Calculated properties

formula, symmetry, system, theory, calculated band gap [eV]
AlB2-type zirconium diboride, -, uniaxial strain ∥ [1-100]: -1.6%, DFT-r2SCAN, 0.00
AlNaS2, "I-4m2, no. 119", -, DSH, 4.27
HfZrTaNb5S12, P1, -, DFT-r2SCAN, 0.65
aluminum monoxide, "I4/mmm, no. 139", -, HISS, 4.00